DFT results

the gas-phase dissociative electron attachment e⁻ + SnCl2(SMe2) → SnCl(SMe2) + Cl⁻ / ωB97M-V//ωB97X-D3(BJ) (remark: not checked against measurements) / thermochemical threshold at 0 K 0.47 eV
dissociation of an isolated SiFBr₂I molecule into SiBr₂I and F⁻ upon capture of a free electron / CCSD(T)//ωB97X-D3(BJ) (remark: not checked against measurements) / thermochemical threshold at 0 K 3.01 eV
dissociative electron ionisation of isolated W(CO)₃ (products: W(CO)₂, CO⁺, 2 e⁻) / PBE0-D3(BJ)//ωB97X-D3(BJ) (remark: not checked against measurements) / thermochemical threshold at 0 K 16.95 eV
gas-phase electron-impact dissociative ionization SnH(OH)₂ + e⁻ → H⁺ + Sn(OH)₂ + 2e⁻ / ωB97M-V//ωB97X-D3(BJ) (remark: not checked against measurements) / thermochemical threshold at 0 K 14.36 eV
gas-phase electron-impact dissociative ionization TeO₂Br + e⁻ → O⁺ + TeOBr + 2e⁻ / B2GP-PLYP-D3(BJ)//ωB97X-D3(BJ) (remark: not checked against measurements) / thermochemical threshold at 0 K 16.00 eV
gas-phase EI fragmentation pathway BCl(NH₂) + e⁻ → [BCl]⁺ + NH₂ + 2e⁻ / PBE0-D3(BJ)//ωB97X-D3(BJ) (remark: not checked against measurements) / thermochemical threshold at 0 K 14.02 eV
gas-phase dissociative ionization e⁻ + Si(CH2Ph)Cl3 → SiCl3 + CH2Ph⁺ + 2 e⁻ / ωB97M-V//ωB97X-D3(BJ) (remark: not checked against measurements) / thermochemical threshold at 0 K 10.71 eV
the gas-phase dissociative ionization e⁻ + RhCp(CO)(N2) → RhCp(CO)⁺ + N2 + 2 e⁻ / PBE0-D3(BJ)//ωB97X-D3(BJ) (remark: not checked against measurements) / thermochemical threshold at 0 K 7.92 eV
dissociation of an isolated CoF₂(OH) molecule into CoF(OH) and F⁻ upon capture of a free electron / ωB97M-V//ωB97X-D3(BJ) (remark: not checked against measurements) / thermochemical threshold at 0 K -0.30 eV
the gas-phase dissociative ionization e⁻ + SbMe2(NCO) → SbMe2 + NCO⁺ + 2 e⁻ / ωB97M-V//ωB97X-D3(BJ) (remark: not checked against measurements) / thermochemical threshold at 0 K 15.16 eV
gas-phase dissociative ionization e⁻ + SiBr(OMe)2 → Si(OMe)2⁺ + Br + 2 e⁻ / CCSD(T)//ωB97X-D3(BJ) (remark: not checked against measurements) / thermochemical threshold at 0 K 10.57 eV
gas-phase dissociative ionization e⁻ + SbEt → Sb⁺ + C2H5 + 2 e⁻ / B2GP-PLYP-D3(BJ)//ωB97X-D3(BJ) (remark: not checked against measurements; an atom's spin-orbit lowering may be too small) / thermochemical threshold at 0 K 10.49 eV
ion-pair dissociation of gaseous Sn(NH₂) into Sn⁺ and NH₂⁻ by electron impact / r²SCAN-D4//ωB97X-D3(BJ) (remark: not checked against measurements) / thermochemical threshold at 0 K 9.69 eV
gas-phase dissociative electron attachment e⁻ + Se(OH)(OEt) → Se(OEt) + OH⁻ / ωB97M-V//ωB97X-D3(BJ) (remark: not checked against measurements) / thermochemical threshold at 0 K 1.14 eV
dissociation of an isolated ReO₃H molecule into ReO₃ and H⁻ upon capture of a free electron / PBE0-D3(BJ)//ωB97X-D3(BJ) (remark: not checked against measurements) / thermochemical threshold at 0 K 2.80 eV
dissociative electron capture by gaseous C₂F₃Br to form the CFBr⁻ anion and neutral CF₂, parent molecule: bromotrifluoroethylene / ωB97M-V//ωB97X-D3(BJ) (remark: not checked against measurements) / thermochemical threshold at 0 K 2.24 eV